| compound | symmetry | theory | result |
|---|---|---|---|
| Zn<sub>5</sub>Si<sub>2</sub>O<sub>8</sub>(O<sub>2</sub>) | C222<sub>1</sub>, #20 | LAK | calculated difference between the direct and fundamental band gaps (LAK) 0.03 eV |
| P4/mmm TaRu (110)/Im-3m Nb (100), coincidence cell 4 | - | r²SCAN+rVV10 | ideal work of separation (W<sub>sep</sub>) 4.55 J/m^2; d<sub>min</sub> (film–substrate) 2.56 Å; work function of TaRu minus that of Nb 1.03 eV |